* Si (silicon) (Fd$\bar{3}$m), in shear on (001) along [100], other stresses relaxed: RPBE (remark: the same calculation in r2SCAN missed its lab check; in r2SCAN an instability sets in before the peak) ideal shear strength (first peak of the true stress) 12.9 GPa
* W (tungsten) (Im$\bar{3}$m), in shear on (110) along [1-11], other stresses relaxed: DFT-r2SCAN (remark: this method missed its lab check) ideal shear strength (first peak of the true stress) 19.0 GPa, ratio of the ideal strength to the shear modulus 0.109
* Ge (Fd-3m), in shear on (111) along [1-10], other stresses relaxed: RPBE (remark: the same calculation in r2SCAN missed its lab check) ideal shear strength (first peak of the true stress) 5.65 GPa
* AlN (aluminum nitride) (P6$_3$mc), ordered alloy with Mn substituting for 1 of 8 Al atoms, wurtzite structure, neutral Al7MnN8 cell of symmetry P3m1, in shear on (10-10) along [-12-10], other stresses relaxed: DFT-PBEsol (remark: not checked against measurements; earlier instabilities weren't tested) ideal shear strength (first peak of the true stress) 12.8 GPa, engineering shear strain at the peak stress 20 %, change in the ideal shear strength from the pure host's -23.8 %
* SiC (silicon carbide) (P6$_3$mc), 4H polytype, in shear on (11-22) along [-1-123], other stresses relaxed: DFT-PBEsol (remark: the same calculation in r2SCAN missed its lab check) ideal shear strength (first peak of the true stress) 30.0 GPa
* MgO (magnesium oxide) (Fm$\bar{3}$m), in shear on (001) along [100], other stresses relaxed: DFT-r2SCAN (remark: this method missed its lab check) ideal shear strength (first peak of the true stress) 29.7 GPa, ratio of the ideal strength to the shear modulus 0.186
* MoSi$_2$ (molybdenum disilicide) (I4/mmm), C11b structure, in shear on (001) along [110], other stresses relaxed: DFT-PBEsol (remark: the same calculation in r2SCAN missed its lab check) ideal shear strength (first peak of the true stress) 35.3 GPa
* InP (indium phosphide) (F$\bar{4}$3m), in shear on (111) along [-1-12], other stresses relaxed: DFT-PBEsol (remark: the same calculation in r2SCAN missed its lab check; in r2SCAN an instability sets in before the peak) ideal shear strength (first peak of the true stress) 7.88 GPa
* TiN (titanium nitride) (Fm$\bar{3}$m), in shear on (110) along [001], other stresses relaxed: DFT-r2SCAN (remark: this method missed its lab check; in r2SCAN an instability sets in before the peak) ideal shear strength (first peak of the true stress) 63.2 GPa, ratio of the ideal strength to the shear modulus 0.343
* CaF2 (Fm-3m), fluorite-type structure, in shear on (001) along [110], other stresses relaxed: DFT-r2SCAN (remark: this method missed its lab check; in r2SCAN an instability sets in before the peak) ideal shear strength (first peak of the true stress) 6.32 GPa, ratio of the ideal strength to the shear modulus 0.179
* Cu (copper) (Fm$\bar{3}$m), in shear on (001) along [110], other stresses relaxed: DFT-PBEsol (remark: the same calculation in r2SCAN missed its lab check; in r2SCAN an instability sets in before the peak) ideal shear strength (first peak of the true stress) 10.6 GPa
* GaN (P63mc), wurtzite structure, in shear on (0001) along [2-1-10], other stresses relaxed: RPBE (remark: the same calculation in r2SCAN missed its lab check) ideal shear strength (first peak of the true stress) 17.4 GPa
* TiSi$_2$ (titanium disilicide) (Fddd), C54 structure, axes b < a < c, in shear on (011) along [01-1], other stresses relaxed: DFT-PBEsol (remark: the same calculation in r2SCAN missed its lab check; in r2SCAN an instability sets in before the peak) ideal shear strength (first peak of the true stress) 22.5 GPa